Simulation summary

When a surface In atom (bonded to 3 As, and to F of the adsorbate; 0.4 Å below the adsorbate-free surface's top heavy atom) beside reacted NF3 (split into F2N (on As) and F (on Ga and In)) on clean In0.5Ga0.5As(110) slab (0.69 nm⁻² coverage) is calculated with r2SCAN+rVV10 (remark: the alloy is an ordered stand-in; other products may be lower), the shortest In-As bond distance is 2.64 Å, the max. In-As bond distance is 2.68 Å and the In–F(ads) bond length is 2.26 Å.